Relaxed structures from a DFT study of these cases:
- a 2-atom Sn cluster on bare β-Si3N4(0001)
- a single Sn adatom on bare β-Si3N4(0001)
- a 3-atom Sn cluster on bare β-Si3N4(0001)
- a 4-atom Sn cluster on bare β-Si3N4(0001)
- a 5-atom Sn cluster on bare β-Si3N4(0001)
- a 6-atom Sn cluster on bare β-Si3N4(0001)

They can include metastable forms and reference structures, such as a clean host or a free molecule. Learned potentials proposed many of the starting structures, and made any amorphous part.

A slab (H18N60Si45Sn6), relaxed in r2SCAN+rVV10 with the first 60 atoms held:
129
Lattice="13.1581 0 0 -6.5791 11.3953 0 0 0 25.8" pbc="T T F"
H 10.907 0.976 2
H 6.859 1.36 2
H 1.971 1.461 2
H 4.328 4.775 2
H 0.28 5.159 2
H 8.55 5.26 2
H -2.251 8.573 2
H 6.859 8.957 2
H 1.971 9.058 2
H 4.547 1.866 2.36
H -0.658 2.726 2.36
H 9.269 3.005 2.36
H -2.032 5.664 2.36
H 5.922 6.525 2.36
H 2.69 6.803 2.36
H 4.547 9.463 2.36
H -0.657 10.323 2.36
H -3.889 10.601 2.36
N 8.772 0 3.197
Si 10.487 0.212 3.197
Si 7.731 1.379 3.197
Si 1.52 2.207 3.197
N -0.204 2.392 3.197
N 4.609 2.426 3.197
N 8.752 2.779 3.197
N 2.193 3.798 3.197
Si 3.908 4.011 3.197
Si 1.152 5.177 3.197
Si 8.099 6.006 3.197
N -1.97 6.225 3.197
N 6.376 6.19 3.197
N 2.173 6.577 3.197
N -4.386 7.597 3.197
Si -2.672 7.809 3.197
Si 7.731 8.975 3.197
Si 1.52 9.804 3.197
N -0.204 9.989 3.197
N 4.609 10.023 3.197
N -4.406 10.375 3.197
N 4.386 0 4.649
N 10.985 1.02 4.649
N 1.97 1.372 4.649
N 6.782 1.406 4.649
Si 5.059 1.591 4.649
Si -1.152 2.42 4.649
Si 9.251 3.586 4.649
N -2.193 3.798 4.649
N 4.406 4.818 4.649
N 0.203 5.205 4.649
N 8.549 5.171 4.649
Si -1.52 5.39 4.649
Si 5.427 6.218 4.649
Si 2.672 7.384 4.649
N 4.386 7.597 4.649
N -2.173 8.617 4.649
N 1.97 8.969 4.649
N 6.782 9.003 4.649
Si 5.059 9.188 4.649
Si -1.152 10.017 4.649
Si -3.908 11.183 4.649
Si 10.503 0.19 6.075
Si 7.741 1.392 6.106
Si 1.492 2.205 6.075
N -0.239 2.36 6.123
N 4.604 2.402 6.107
N 8.776 2.786 6.106
N 2.181 3.784 6.125
Si 3.913 3.995 6.106
Si 1.159 5.183 6.096
Si 8.082 6.008 6.106
N -1.972 6.219 6.079
N 6.357 6.206 6.106
N 2.18 6.579 6.079
N -4.393 7.614 6.126
Si -2.67 7.801 6.096
Si 7.742 9.001 6.075
Si 1.511 9.808 6.096
N -0.208 9.994 6.08
N 4.655 10.008 6.123
N -4.416 10.422 6.123
N 2.211 11.393 6.126
N 6.798 1.371 7.533
N 4.364 4.825 7.532
N 0.231 5.212 7.535
N 8.573 5.201 7.533
Si -1.496 5.435 7.544
Si 2.621 7.383 7.544
N -2.183 8.591 7.536
N 1.95 8.99 7.535
Si -1.125 9.974 7.544
N 10.954 0.994 7.577
N 1.963 1.413 7.577
Si 5.088 1.611 7.598
Si -1.177 2.409 7.626
Si 9.222 3.601 7.597
Si 5.428 6.184 7.597
N 6.82 8.988 7.577
Si 5.08 9.172 7.626
Si -3.904 11.21 7.626
N -2.191 3.817 7.669
N 4.37 7.589 7.67
N -2.178 11.386 7.672
Si 1.386 2.482 8.769
Si -5.123 8.953 8.769
Si 3.737 11.356 8.769
N -0.234 2.522 9.048
N 4.641 2.476 9.003
N 8.706 2.778 9.003
N 6.398 6.136 9.003
N -1.906 6.216 8.995
N 2.149 6.638 8.995
N -0.244 9.938 8.995
N 4.511 9.932 9.047
N -4.28 10.337 9.047
Si 7.652 1.413 9.075
Si 3.976 4.066 9.075
Si 1.126 5.291 9.073
Si 8.108 5.917 9.076
Si -2.561 7.775 9.074
Si 1.434 9.726 9.073
N 2.212 3.859 9.228
N -4.345 7.548 9.228
N 2.131 11.382 9.228
Sn -1.172 4.552 10.313
Sn 3.221 8.105 10.315
Sn -2.052 10.137 10.312
Sn 5.652 1.853 10.815
Sn 8.736 3.966 10.815
Sn 5.353 5.58 10.816

A slab (H18N60Si45Sn6), relaxed in r2SCAN+rVV10 with the first 60 atoms held:
129
Lattice="13.1581 0 0 -6.5791 11.3953 0 0 0 25.8" pbc="T T F"
H 10.907 0.976 2
H 6.859 1.36 2
H 1.971 1.461 2
H 4.328 4.775 2
H 0.28 5.159 2
H 8.55 5.26 2
H -2.251 8.573 2
H 6.859 8.957 2
H 1.971 9.058 2
H 4.547 1.866 2.36
H -0.658 2.726 2.36
H 9.269 3.005 2.36
H -2.032 5.664 2.36
H 5.922 6.525 2.36
H 2.69 6.803 2.36
H 4.547 9.463 2.36
H -0.657 10.323 2.36
H -3.889 10.601 2.36
N 8.772 0 3.197
Si 10.487 0.212 3.197
Si 7.731 1.379 3.197
Si 1.52 2.207 3.197
N -0.204 2.392 3.197
N 4.609 2.426 3.197
N 8.752 2.779 3.197
N 2.193 3.798 3.197
Si 3.908 4.011 3.197
Si 1.152 5.177 3.197
Si 8.099 6.006 3.197
N -1.97 6.225 3.197
N 6.376 6.19 3.197
N 2.173 6.577 3.197
N -4.386 7.597 3.197
Si -2.672 7.809 3.197
Si 7.731 8.975 3.197
Si 1.52 9.804 3.197
N -0.204 9.989 3.197
N 4.609 10.023 3.197
N -4.406 10.375 3.197
N 4.386 0 4.649
N 10.985 1.02 4.649
N 1.97 1.372 4.649
N 6.782 1.406 4.649
Si 5.059 1.591 4.649
Si -1.152 2.42 4.649
Si 9.251 3.586 4.649
N -2.193 3.798 4.649
N 4.406 4.818 4.649
N 0.203 5.205 4.649
N 8.549 5.171 4.649
Si -1.52 5.39 4.649
Si 5.427 6.218 4.649
Si 2.672 7.384 4.649
N 4.386 7.597 4.649
N -2.173 8.617 4.649
N 1.97 8.969 4.649
N 6.782 9.003 4.649
Si 5.059 9.188 4.649
Si -1.152 10.017 4.649
Si -3.908 11.183 4.649
Si 10.502 0.189 6.073
Si 7.737 1.399 6.104
Si 1.491 2.216 6.071
N -0.238 2.358 6.117
N 4.606 2.404 6.108
N 8.767 2.791 6.107
N 2.183 3.795 6.125
Si 3.913 4.002 6.105
Si 1.169 5.215 6.102
Si 8.074 6.005 6.098
N -1.975 6.219 6.074
N 6.356 6.197 6.107
N 2.176 6.621 6.117
N 8.762 7.608 6.119
Si -2.678 7.793 6.088
Si 7.738 8.996 6.074
Si 1.515 9.805 6.072
N -0.21 9.983 6.089
N 4.655 10.017 6.119
N -4.416 10.417 6.12
N 2.197 11.393 6.128
N 10.896 1.046 7.55
N 6.799 1.385 7.548
N 4.37 4.823 7.538
N 0.216 5.18 7.526
N 8.572 5.196 7.525
Si -1.494 5.433 7.533
N -2.191 8.573 7.532
Si -1.174 9.964 7.532
N 1.948 1.411 7.573
Si 5.071 1.603 7.595
Si -1.185 2.412 7.609
Si 9.239 3.603 7.586
Si 5.416 6.213 7.599
N 4.386 7.607 7.632
N 1.978 9.027 7.555
N 6.829 8.982 7.569
Si -3.918 11.214 7.616
N -2.191 11.382 7.643
N -2.188 3.824 7.654
Si 2.653 7.378 7.671
Si 5.078 9.19 7.656
Si 1.362 2.471 8.772
Si -5.136 8.95 8.765
Si 1.329 9.964 8.8
Si 3.795 11.371 8.769
N 4.573 2.433 8.997
N -0.259 2.498 9.044
N 8.759 2.78 9.012
Si 3.946 4.033 9.047
Si 1.145 5.312 9.04
Si 8.097 5.943 9.035
N 6.402 6.146 9.002
N -1.913 6.2 8.987
N -0.291 9.974 9.006
N 4.624 10.027 9.04
N -4.271 10.33 9.046
Si 7.66 1.48 9.081
N 2.112 6.638 9.057
Si -2.557 7.76 9.076
N 2.189 3.847 9.233
N -4.349 7.549 9.223
N 2.147 11.393 9.258
Sn -1.167 4.528 10.285
Sn -2.224 10.108 10.37
Sn 8.873 4.093 10.725
Sn 5.28 5.503 10.738
Sn 5.673 1.793 10.762
Sn 6.686 3.792 12.654

A slab (H18N60Si45Sn6), relaxed in PBEsol with the first 60 atoms held:
129
Lattice="13.1581 0 0 -6.5791 11.3953 0 0 0 25.8" pbc="T T F"
H 10.907 0.976 2
H 6.859 1.36 2
H 1.971 1.461 2
H 4.328 4.775 2
H 0.28 5.159 2
H 8.55 5.26 2
H -2.251 8.573 2
H 6.859 8.957 2
H 1.971 9.058 2
H 4.547 1.866 2.36
H -0.658 2.726 2.36
H 9.269 3.005 2.36
H -2.032 5.664 2.36
H 5.922 6.525 2.36
H 2.69 6.803 2.36
H 4.547 9.463 2.36
H -0.657 10.323 2.36
H -3.889 10.601 2.36
N 8.772 0 3.197
Si 10.487 0.212 3.197
Si 7.731 1.379 3.197
Si 1.52 2.207 3.197
N -0.204 2.392 3.197
N 4.609 2.426 3.197
N 8.752 2.779 3.197
N 2.193 3.798 3.197
Si 3.908 4.011 3.197
Si 1.152 5.177 3.197
Si 8.099 6.006 3.197
N -1.97 6.225 3.197
N 6.376 6.19 3.197
N 2.173 6.577 3.197
N -4.386 7.597 3.197
Si -2.672 7.809 3.197
Si 7.731 8.975 3.197
Si 1.52 9.804 3.197
N -0.204 9.989 3.197
N 4.609 10.023 3.197
N -4.406 10.375 3.197
N 4.386 0 4.649
N 10.985 1.02 4.649
N 1.97 1.372 4.649
N 6.782 1.406 4.649
Si 5.059 1.591 4.649
Si -1.152 2.42 4.649
Si 9.251 3.586 4.649
N -2.193 3.798 4.649
N 4.406 4.818 4.649
N 0.203 5.205 4.649
N 8.549 5.171 4.649
Si -1.52 5.39 4.649
Si 5.427 6.218 4.649
Si 2.672 7.384 4.649
N 4.386 7.597 4.649
N -2.173 8.617 4.649
N 1.97 8.969 4.649
N 6.782 9.003 4.649
Si 5.059 9.188 4.649
Si -1.152 10.017 4.649
Si -3.908 11.183 4.649
Si 10.503 0.194 6.082
Si 7.737 1.389 6.113
Si 1.496 2.203 6.082
N -0.238 2.361 6.128
N 4.601 2.401 6.114
N 8.778 2.785 6.114
N 2.181 3.784 6.139
Si 3.914 4 6.114
Si 1.153 5.181 6.105
Si 8.086 6.006 6.113
N -1.975 6.219 6.085
N 6.358 6.21 6.114
N 2.181 6.576 6.085
N -4.393 7.614 6.139
Si -2.669 7.807 6.105
Si 7.738 8.999 6.082
Si 1.516 9.804 6.105
N -0.206 9.995 6.085
N 4.654 10.009 6.128
N -4.416 10.421 6.128
N 2.211 11.393 6.139
N 6.791 1.363 7.544
N 4.364 4.832 7.544
N 0.224 5.208 7.548
N 8.582 5.201 7.544
N -2.181 8.597 7.548
N 1.957 8.986 7.548
N 10.953 1.001 7.583
N 1.969 1.409 7.583
Si 5.08 1.615 7.614
Si -1.167 2.411 7.636
Si 9.218 3.593 7.614
Si -1.504 5.445 7.561
Si 5.438 6.188 7.614
Si 2.616 7.37 7.561
N 6.815 8.986 7.583
Si 5.074 9.179 7.636
Si -1.112 9.976 7.561
Si -3.908 11.2 7.636
N -2.191 3.818 7.705
N 4.368 7.59 7.704
N -2.178 11.383 7.704
Si 1.393 2.489 8.774
Si -5.121 8.945 8.774
Si 3.728 11.357 8.774
N 4.634 2.483 9.023
N 8.687 2.774 9.023
N 6.413 6.14 9.023
N -1.915 6.224 9.019
N 2.147 6.625 9.019
N -0.232 9.942 9.019
Si 7.634 1.399 9.096
N -0.233 2.512 9.07
Si 3.974 4.084 9.097
Si 1.104 5.285 9.1
Si 8.13 5.913 9.096
Si -2.555 7.797 9.099
Si 1.451 9.709 9.099
N 4.52 9.938 9.07
N -4.288 10.341 9.07
N 2.211 3.864 9.264
N -4.338 7.549 9.265
N 2.127 11.378 9.265
Sn -1.213 4.505 10.301
Sn 3.284 8.092 10.301
Sn -2.071 10.193 10.3
Sn 5.655 1.881 10.834
Sn 8.698 3.958 10.834
Sn 5.382 5.556 10.833

A slab (H18N60Si45Sn6), relaxed in rev-vdW-DF2 with the first 60 atoms held:
129
Lattice="13.1581 0 0 -6.5791 11.3953 0 0 0 25.8" pbc="T T F"
H 10.907 0.976 2
H 6.859 1.36 2
H 1.971 1.461 2
H 4.328 4.775 2
H 0.28 5.159 2
H 8.55 5.26 2
H -2.251 8.573 2
H 6.859 8.957 2
H 1.971 9.058 2
H 4.547 1.866 2.36
H -0.658 2.726 2.36
H 9.269 3.005 2.36
H -2.032 5.664 2.36
H 5.922 6.525 2.36
H 2.69 6.803 2.36
H 4.547 9.463 2.36
H -0.657 10.323 2.36
H -3.889 10.601 2.36
N 8.772 0 3.197
Si 10.487 0.212 3.197
Si 7.731 1.379 3.197
Si 1.52 2.207 3.197
N -0.204 2.392 3.197
N 4.609 2.426 3.197
N 8.752 2.779 3.197
N 2.193 3.798 3.197
Si 3.908 4.011 3.197
Si 1.152 5.177 3.197
Si 8.099 6.006 3.197
N -1.97 6.225 3.197
N 6.376 6.19 3.197
N 2.173 6.577 3.197
N -4.386 7.597 3.197
Si -2.672 7.809 3.197
Si 7.731 8.975 3.197
Si 1.52 9.804 3.197
N -0.204 9.989 3.197
N 4.609 10.023 3.197
N -4.406 10.375 3.197
N 4.386 0 4.649
N 10.985 1.02 4.649
N 1.97 1.372 4.649
N 6.782 1.406 4.649
Si 5.059 1.591 4.649
Si -1.152 2.42 4.649
Si 9.251 3.586 4.649
N -2.193 3.798 4.649
N 4.406 4.818 4.649
N 0.203 5.205 4.649
N 8.549 5.171 4.649
Si -1.52 5.39 4.649
Si 5.427 6.218 4.649
Si 2.672 7.384 4.649
N 4.386 7.597 4.649
N -2.173 8.617 4.649
N 1.97 8.969 4.649
N 6.782 9.003 4.649
Si 5.059 9.188 4.649
Si -1.152 10.017 4.649
Si -3.908 11.183 4.649
Si 10.503 0.192 6.088
Si 7.735 1.391 6.119
Si 1.494 2.203 6.088
N -0.24 2.362 6.134
N 4.604 2.403 6.118
N 8.775 2.787 6.118
N 2.182 3.786 6.141
Si 3.916 4.002 6.119
Si 1.152 5.185 6.112
Si 8.086 6.003 6.119
N -1.97 6.216 6.093
N 6.357 6.206 6.118
N 2.181 6.581 6.093
N -4.392 7.613 6.141
Si -2.666 7.805 6.112
Si 7.74 9 6.088
Si 1.513 9.801 6.112
N -0.211 9.993 6.093
N 4.654 10.007 6.134
N -4.415 10.422 6.134
N 2.209 11.392 6.141
N 10.954 0.995 7.596
N 1.962 1.412 7.596
N 6.796 1.369 7.558
Si 5.083 1.616 7.62
Si -1.171 2.409 7.646
Si 9.216 3.595 7.62
N 4.366 4.825 7.558
N 0.23 5.209 7.564
N 8.574 5.202 7.558
Si -1.501 5.434 7.571
Si 5.437 6.185 7.621
Si 2.624 7.379 7.571
N -2.183 8.591 7.564
N 1.953 8.99 7.564
N 6.82 8.99 7.596
Si 5.078 9.176 7.646
Si -1.123 9.978 7.571
Si -3.908 11.205 7.646
N -2.194 3.812 7.691
N 4.375 7.589 7.691
N -2.181 11.389 7.691
Si 1.39 2.471 8.81
Si -5.135 8.956 8.81
Si 3.744 11.364 8.81
N 4.639 2.474 9.043
N 8.694 2.781 9.042
N 6.403 6.141 9.043
N -1.916 6.207 9.035
N 2.162 6.632 9.035
N -0.246 9.951 9.035
Si 7.638 1.407 9.116
N -0.241 2.514 9.09
Si 3.978 4.076 9.116
Si 1.116 5.293 9.118
Si 8.121 5.912 9.116
Si -2.553 7.783 9.118
Si 1.437 9.716 9.118
N 4.522 9.93 9.09
N -4.282 10.347 9.09
N 2.211 3.858 9.277
N -4.344 7.552 9.278
N 2.132 11.382 9.277
Sn -1.174 4.541 10.379
Sn 3.233 8.108 10.379
Sn -2.059 10.142 10.379
Sn 5.652 1.866 10.876
Sn 8.717 3.962 10.876
Sn 5.368 5.567 10.875

A slab (H18N60Si45Sn6), relaxed in PBEsol with the first 60 atoms held:
129
Lattice="13.1581 0 0 -6.5791 11.3953 0 0 0 25.8" pbc="T T F"
H 10.907 0.976 2
H 6.859 1.36 2
H 1.971 1.461 2
H 4.328 4.775 2
H 0.28 5.159 2
H 8.55 5.26 2
H -2.251 8.573 2
H 6.859 8.957 2
H 1.971 9.058 2
H 4.547 1.866 2.36
H -0.658 2.726 2.36
H 9.269 3.005 2.36
H -2.032 5.664 2.36
H 5.922 6.525 2.36
H 2.69 6.803 2.36
H 4.547 9.463 2.36
H -0.657 10.323 2.36
H -3.889 10.601 2.36
N 8.772 0 3.197
Si 10.487 0.212 3.197
Si 7.731 1.379 3.197
Si 1.52 2.207 3.197
N -0.204 2.392 3.197
N 4.609 2.426 3.197
N 8.752 2.779 3.197
N 2.193 3.798 3.197
Si 3.908 4.011 3.197
Si 1.152 5.177 3.197
Si 8.099 6.006 3.197
N -1.97 6.225 3.197
N 6.376 6.19 3.197
N 2.173 6.577 3.197
N -4.386 7.597 3.197
Si -2.672 7.809 3.197
Si 7.731 8.975 3.197
Si 1.52 9.804 3.197
N -0.204 9.989 3.197
N 4.609 10.023 3.197
N -4.406 10.375 3.197
N 4.386 0 4.649
N 10.985 1.02 4.649
N 1.97 1.372 4.649
N 6.782 1.406 4.649
Si 5.059 1.591 4.649
Si -1.152 2.42 4.649
Si 9.251 3.586 4.649
N -2.193 3.798 4.649
N 4.406 4.818 4.649
N 0.203 5.205 4.649
N 8.549 5.171 4.649
Si -1.52 5.39 4.649
Si 5.427 6.218 4.649
Si 2.672 7.384 4.649
N 4.386 7.597 4.649
N -2.173 8.617 4.649
N 1.97 8.969 4.649
N 6.782 9.003 4.649
Si 5.059 9.188 4.649
Si -1.152 10.017 4.649
Si -3.908 11.183 4.649
N 8.775 -0.001 6.143
Si 10.502 0.194 6.081
Si 7.732 1.399 6.113
Si 1.496 2.216 6.077
N -0.236 2.359 6.122
N 4.602 2.402 6.115
N 8.768 2.791 6.114
N 2.184 3.797 6.137
Si 3.914 4.007 6.113
Si 1.165 5.215 6.11
Si 8.078 6.002 6.106
N -1.977 6.22 6.08
N 6.358 6.198 6.113
N 2.177 6.62 6.124
N 8.761 7.608 6.131
Si -2.679 7.797 6.096
Si 7.733 8.993 6.082
Si 1.519 9.802 6.08
N -0.209 9.983 6.094
N 4.655 10.019 6.124
N -4.417 10.416 6.124
N 0.213 5.184 7.539
N 8.579 5.193 7.538
N -2.19 8.576 7.545
Si -1.165 9.963 7.544
N 10.9 1.052 7.558
N 1.949 1.408 7.579
N 6.792 1.385 7.561
Si 5.061 1.605 7.611
Si -1.174 2.417 7.619
Si 9.242 3.595 7.604
N 4.375 4.828 7.55
Si -1.5 5.443 7.552
Si 5.425 6.221 7.611
N 4.386 7.608 7.641
N 1.986 9.021 7.564
N 6.82 8.983 7.577
Si -3.925 11.205 7.625
N -2.183 3.827 7.677
Si 2.655 7.367 7.684
Si 5.068 9.197 7.666
N -2.193 11.376 7.67
Si 1.372 2.483 8.777
Si -5.136 8.942 8.772
Si 1.339 9.964 8.813
Si 3.787 11.373 8.777
N 4.549 2.427 9.018
N 8.765 2.773 9.034
N -1.919 6.203 9.016
N 6.409 6.16 9.021
N -0.287 9.98 9.026
Si 7.648 1.478 9.101
N -0.257 2.497 9.067
Si 3.945 4.044 9.062
Si 1.134 5.317 9.064
Si 8.109 5.937 9.057
N 2.123 6.638 9.088
Si -2.552 7.776 9.102
N 4.615 10.021 9.066
N -4.282 10.336 9.067
N 8.723 0.003 9.295
N 2.19 3.858 9.271
N -4.343 7.549 9.262
Sn -1.17 4.491 10.285
Sn -2.234 10.164 10.343
Sn 5.665 1.805 10.779
Sn 8.869 4.083 10.75
Sn 5.311 5.476 10.75
Sn 6.677 3.792 12.665

A slab (H18N60Si45Sn6), relaxed in rev-vdW-DF2 with the first 60 atoms held:
129
Lattice="13.1581 0 0 -6.5791 11.3953 0 0 0 25.8" pbc="T T F"
H 10.907 0.976 2
H 6.859 1.36 2
H 1.971 1.461 2
H 4.328 4.775 2
H 0.28 5.159 2
H 8.55 5.26 2
H -2.251 8.573 2
H 6.859 8.957 2
H 1.971 9.058 2
H 4.547 1.866 2.36
H -0.658 2.726 2.36
H 9.269 3.005 2.36
H -2.032 5.664 2.36
H 5.922 6.525 2.36
H 2.69 6.803 2.36
H 4.547 9.463 2.36
H -0.657 10.323 2.36
H -3.889 10.601 2.36
N 8.772 0 3.197
Si 10.487 0.212 3.197
Si 7.731 1.379 3.197
Si 1.52 2.207 3.197
N -0.204 2.392 3.197
N 4.609 2.426 3.197
N 8.752 2.779 3.197
N 2.193 3.798 3.197
Si 3.908 4.011 3.197
Si 1.152 5.177 3.197
Si 8.099 6.006 3.197
N -1.97 6.225 3.197
N 6.376 6.19 3.197
N 2.173 6.577 3.197
N -4.386 7.597 3.197
Si -2.672 7.809 3.197
Si 7.731 8.975 3.197
Si 1.52 9.804 3.197
N -0.204 9.989 3.197
N 4.609 10.023 3.197
N -4.406 10.375 3.197
N 4.386 0 4.649
N 10.985 1.02 4.649
N 1.97 1.372 4.649
N 6.782 1.406 4.649
Si 5.059 1.591 4.649
Si -1.152 2.42 4.649
Si 9.251 3.586 4.649
N -2.193 3.798 4.649
N 4.406 4.818 4.649
N 0.203 5.205 4.649
N 8.549 5.171 4.649
Si -1.52 5.39 4.649
Si 5.427 6.218 4.649
Si 2.672 7.384 4.649
N 4.386 7.597 4.649
N -2.173 8.617 4.649
N 1.97 8.969 4.649
N 6.782 9.003 4.649
Si 5.059 9.188 4.649
Si -1.152 10.017 4.649
Si -3.908 11.183 4.649
N 8.775 0 6.143
Si 10.502 0.194 6.087
Si 7.73 1.4 6.12
Si 1.494 2.214 6.084
N -0.238 2.358 6.128
N 4.607 2.403 6.12
N 8.764 2.794 6.119
N 2.184 3.796 6.138
Si 3.916 4.007 6.119
Si 1.164 5.215 6.116
Si 8.078 5.999 6.113
N -1.972 6.217 6.089
N 6.356 6.196 6.118
N 2.176 6.622 6.129
N 8.763 7.606 6.133
Si -2.674 7.796 6.103
Si 7.735 8.994 6.087
Si 1.516 9.803 6.085
N -0.213 9.982 6.102
N 4.656 10.018 6.13
N -4.415 10.417 6.131
N 10.899 1.047 7.571
N 1.947 1.409 7.592
N 6.798 1.385 7.577
Si 5.065 1.606 7.622
Si -1.178 2.415 7.631
Si 9.238 3.595 7.613
N 4.373 4.824 7.564
N 0.219 5.184 7.554
N 8.569 5.194 7.555
Si -1.497 5.435 7.564
Si 5.424 6.217 7.621
N 4.387 7.61 7.646
N -2.192 8.572 7.561
N 1.982 9.025 7.574
N 6.826 8.983 7.586
Si -1.169 9.963 7.559
Si -3.922 11.207 7.638
N -2.188 3.823 7.669
Si 2.654 7.375 7.69
Si 5.076 9.197 7.675
N -2.192 11.38 7.667
Si 1.372 2.465 8.812
Si -5.151 8.949 8.807
Si 1.343 9.946 8.848
Si 3.803 11.383 8.814
N 4.557 2.427 9.035
N -1.917 6.194 9.032
N 6.399 6.164 9.04
N -0.288 9.979 9.046
Si 7.651 1.479 9.124
N -0.261 2.499 9.086
N 8.768 2.774 9.052
Si 3.953 4.044 9.087
Si 1.139 5.322 9.083
Si 8.096 5.935 9.08
N 2.126 6.649 9.103
Si -2.551 7.766 9.12
N 4.624 10.02 9.081
N -4.28 10.337 9.087
N 2.191 3.854 9.278
N -4.349 7.549 9.275
N 2.15 11.392 9.312
Sn -1.145 4.521 10.365
Sn -2.23 10.116 10.434
Sn 5.668 1.807 10.823
Sn 8.871 4.09 10.792
Sn 5.248 5.547 10.8
Sn 6.665 3.813 12.742
